orthorhombic Ti2Ta3B6 (Cmmm); r2SCAN meta-GGA; G 233 GPa; elastic modulus 545 GPa
cubic SnV2O7 (Pa-3); r2SCAN+rVV10; G 29 GPa; elastic modulus 75 GPa
monoclinic Rb2(SH)Br (P21/m); r2SCAN+rVV10; calculated band gap 3.86 eV
KAsS2 (Cc); HSE06 hybrid DFT; calculated band gap 2.78 eV
monoclinic Th3BSe2 (C2/m); r2SCAN+rVV10; lowest antisite pair formation energy 8.20 eV
rhombohedral CsYS2 (R-3m), phosphorus-on-sulfur substitution; the study of a defect (r2SCAN+rVV10, against HSE06's band edges); E_form (mid-gap Fermi level, growth conditions favoring the defect) 1.47 eV; E_peak of the acceptor emission 1.17 eV; classical energy barrier to non-radiative capture at the defect 0.68 eV
Fe2Co3 (I4/mmm); r2SCAN meta-GGA; current spin polarization P (majority minus minority) 76 %; smallest principal plasma frequency 6.70 eV; maximum plasma frequency over all directions 6.85 eV; ρ_0λ 9.3 10⁻¹⁶ Ω m²; best-axis ρλ product 8.3 10⁻¹⁶ Ω m²; (ρλ)_max (worst axis) 12.0 10⁻¹⁶ Ω m²
monoclinic InAs2Se6 (C2/c); r2SCAN meta-GGA; calculated density 4.13 g/cm^3; signed distance to the hull of all other phases (positive above) 88 meV per atom; cohesive energy per atom 2.77 eV/atom; electronic density of states at the Fermi level N(E_F) 0.00 per eV per atom